Calculations on the surface reaction MoO₂I₂_ads → MoOI₂_ads + O_ads on Mo(110) with 10.7 × 10¹⁴ cm⁻² of preadsorbed H (1.12 nm² of surface per periodic cell) with r2SCAN+rVV10//rev-vdW-DF2 (remark: the same calculation in rev-vdW-DF2 missed its lab check on clean surfaces' barriers) yield an apparent activation barrier, referenced to the gas-phase reactant of -4.86 eV and a ΔEa,app (covered − clean), with gas-phase reference states of 1.69 eV. Calculations on H₂O* → OH* + H* on Ru(101̄5) at a TMM precoverage of 2.2 nm⁻² (1.35 nm² cell, tmm: trimethylenemethane) with RPBE//rev-vdW-DF2 (remark: the layer has a lower arrangement that the search missed; counts from the reactant's rearranged layer; the search may have missed a lower arrangement of the layer; any barrier to entering the layer is left out) yield an apparent activation barrier, referenced to the gas-phase reactant of 0.65 eV. Calculations on the reaction CH3CH2I* → CH3CHI* + H* on Rh(111) precovered with 6.0 Cl per nm² (1.01 nm² cell) with r2SCAN+rVV10//rev-vdW-DF2 (remark: the same calculation in rev-vdW-DF2 missed its lab check on clean surfaces' barriers; any barrier to entering the layer is left out; the slab's lower magnetic state isn't used) yield an apparent activation barrier, referenced to the gas-phase reactant of -0.26 eV. With r2SCAN+rVV10//rev-vdW-DF2, we obtain for the reaction Si3H8* → SiH3SiH2* + SiH3* on Si-terminated tetragonal MoSi2(112) precovered with 6.5 Br per nm² (1.24 nm² cell) (remark: the same calculation in rev-vdW-DF2 missed its lab check on clean surfaces' barriers; the layer has a lower arrangement that the search missed; the barrier may be too high, as the path starts above the reactants' lowest state; the surface itself rearranges; the layer rearranges into a higher form than its reference, and a lower one may exist) an apparent activation barrier, referenced to the gas-phase reactant of 1.36 eV and a ΔEa,app (covered − clean), with gas-phase reference states of 1.39 eV. Calculations on the reaction Ti(N(CH3)2)2Cl2* → Ti(N(CH3)2)Cl2* + N(CH3)2* on Si-terminated C54-TiSi2(111) precovered with 8.8 Cl per nm² (1.36 nm² of surface per periodic cell) with RPBE//rev-vdW-DF2 (remark: the surface itself rearranges; counts from the reactant's rearranged layer; the top may be too high, as its layer is in a higher form than the reactant's; the search may have missed a lower arrangement of the layer; may include a further rebuilding of the surface; DFT didn't follow the whole path) yield an apparent activation barrier, referenced to the gas-phase reactant of 6.87 eV. Calculations on the cleavage of CH₃CH(CH₃)OH* into CH₃C(CH₃)OH* and H* on the (111) face of iridium predosed with 2.5 Me-amd per square nanometre (1.61 nm² cell, Me-amd: N,N'-dimethylacetamidinate) with RPBE//rev-vdW-DF2 (remark: any barrier to entering the layer is left out) yield an apparent activation barrier, referenced to the gas-phase reactant of 1.93 eV.